Calculated properties

IrNi7 (space group Fm-3m), Ru substituting for Ir, 1 in 4
functional: PBEsol
substitution energy: 0.52 eV

La2Pd3ZnGe4 (lanthanum palladium zinc germanide) (space group No. 21), copper substitutional on germanium (CuGe) (site 2 of 3), 1 in 12
functional: PBEsol
substitution energy: 1.01 eV

intermetallic MgLa2Y (space group No. 12), tin substitutional on magnesium (SnMg), 1 in 8
functional: PBEsol
substitution energy: -1.56 eV

cubic boron phosphide, tellurium substitutional on boron (TeB), 1 in 27
functional: LDA
remark: doubtful: it includes the strain energy of another functional's geometry
substitution energy: 7.61 eV

zinc blende magnesium telluride, gallium substitutional on magnesium (GaMg), 1 in 16
functional: HSE06
remark: doubtful: it includes the strain energy of another functional's geometry
substitution energy: 2.16 eV

intermetallic Mg5RhCu4 (space group No. 123), lithium substitutional on magnesium (LiMg) (site 2 of 3), 1 in 20
functional: PBEsol
substitution energy: 0.27 eV

MgZr5In6 (space group P-1), Hf substituting for Zr (next to 8 In, 1 Mg and 3 Zr), 1 in 10
functional: HSE06
substitution energy: 0.39 eV

intermetallic NbIr2Co (space group No. 123), iron substitutional on cobalt (FeCo), 1 in 8
functional: r2SCAN+rVV10
remark: doubtful: it includes the strain energy of another functional's geometry
substitution energy: 0.50 eV